First-principles data

Compound	Case	Functional	Remark	A_iso(¹⁷⁷Hf) [MHz]	Dipolar ¹⁷⁷Hf hyperfine coupling constant T (A∥ = a_iso + 2T) [MHz]
ferroelectric orthorhombic HfO₂	F_O–Sc_Hf complex, charge -1, spin 1/2, on the O site with 3 Hf at a mean 2.10 Å, about C1 symmetry, nucleus: Hf with 6 O at 2.06 to 2.34 Å and 1 F at 2.32 Å, with the most spin	DD-PBE0 on HSE06 geometries	hardly checked against measurements for such a metal; this charge is never the stable one; the electron may be partly the host's own; the orbital term is left out, and may be large; the isotropic part lacks core polarization	5.22	6.19